Simulation summary

DD-PBE0 on HSE06 geometries run on wurtzite AlN (P63mc), Ti on Al's site next to Zr on Al's site, charge 0, spin 1, about Cs symmetry, nucleus: Al with 4 N at 1.83 to 1.90 Å, 3.23 Å from the atom with the most spin, mean of 2 alike (remark: the ground state is unsure; the isotropic part lacks core polarization) finished: isotropic ²⁷Al hyperfine coupling a = 15.1 MHz, axial ²⁷Al hyperfine coupling b (A∥ = a + 2b) = 1.12 MHz
harmonic transition-state theory on RPBE//rev-vdW-DF2 run on reaction Ru(C6H6)(chd)* → Ru(C6H6)* + chd* on Ru(10-15) precovered with 1.2 chd per nm², 1.69 nm² cell, chd: 1,3-cyclohexadiene (remark: an adsorbate's ring lies on the surface, and has nearly left its metal; DFT didn't follow the whole path; may be too fast, as any rise to the separated fragments isn't counted) finished: log10 of the forward rate constant in s⁻¹ (200 °C) = 9.7, log10 of the forward rate constant in s⁻¹ (300 °C) = 10.2, log10 of the forward rate constant in s⁻¹ (400 °C) = 10.5